Relaxed structures from a DFT study of the reaction Si2Cl6 → SiCl3* + SiCl3* (dissociative adsorption; SiCl3 = trichlorosilyl) on bare Ge(100), with buckled dimers (p(2×2))

They can include metastable forms and reference structures, such as a clean host or a free molecule. Learned potentials proposed many of the starting structures, and made any amorphous part.

A slab (Cl6Ge56H16Si2), relaxed in r2SCAN+rVV10 with the first 32 atoms held:
80
Lattice="11.3135 0 0 0 11.3135 0 0 0 25" pbc="T T F"
H 3.683 0.842 6.007
H 9.322 0.855 6
H 4.815 1.974 6.007
H 10.459 1.992 6
H 0.855 3.665 6
H 6.498 3.683 6.007
H 1.992 4.802 6
H 7.63 4.815 6.007
H 3.665 6.511 6
H 9.34 6.498 6.007
H 4.802 7.649 6
H 10.472 7.63 6.007
H 0.842 9.34 6.007
H 6.511 9.322 6
H 1.974 10.472 6.007
H 7.649 10.459 6
Ge 2.828 0 6.938
Ge 8.485 0 6.938
Ge 0 2.828 6.938
Ge 5.657 2.828 6.938
Ge 2.828 5.657 6.938
Ge 8.485 5.657 6.938
Ge 0 8.485 6.938
Ge 5.657 8.485 6.938
Ge 1.414 1.414 8.352
Ge 7.071 1.414 8.352
Ge 4.243 4.243 8.352
Ge 9.899 4.243 8.352
Ge 1.414 7.071 8.352
Ge 7.071 7.071 8.352
Ge 4.243 9.899 8.352
Ge 9.899 9.899 8.352
Ge 11.308 0.011 9.76
Ge 8.526 2.788 9.758
Ge 2.783 2.873 9.764
Ge 0.017 5.64 9.761
Ge 5.637 5.671 9.752
Ge 2.867 8.447 9.759
Ge 8.453 8.518 9.757
Ge 5.659 11.311 9.765
Ge 4.213 1.442 11.097
Ge 7.081 4.232 11.062
Ge 9.893 7.086 11.081
Ge 1.437 9.885 11.086
Ge 7.058 9.912 11.246
Ge 9.933 1.405 11.259
Ge 1.395 4.258 11.279
Ge 4.245 7.04 11.261
Ge 8.505 5.623 12.429
Ge 5.668 2.841 12.461
Ge 0.047 8.452 12.455
Ge 2.827 11.31 12.49
Ge 8.482 0.009 12.69
Ge 5.641 8.492 12.691
Ge 11.308 2.834 12.751
Ge 2.82 5.659 12.75
Ge 7.11 1.569 14.028
Ge 9.722 4.247 14.039
Ge 7.143 7.004 13.97
Ge 9.971 9.822 13.98
Ge 1.581 1.459 14.095
Ge 4.211 4.079 14.073
Ge 1.413 7.222 14.082
Ge 4.096 9.851 14.067
Ge 4.99 0.672 14.815
Ge 6.363 4.879 14.882
Ge 0.778 10.616 14.891
Ge 10.816 6.125 15.212
Ge 9.053 7.909 15.224
Ge 3.322 2.357 15.689
Ge 8.09 3.215 15.675
Ge 2.427 8.883 15.702
Cl 7.503 10.687 16.895
Cl 0.389 3.376 17.346
Si 8.264 8.804 17.272
Si 11.157 5.357 17.432
Cl 6.727 7.723 18.081
Cl 1.31 6.361 18.441
Cl 9.435 5.43 18.539
Cl 9.759 9.061 18.638
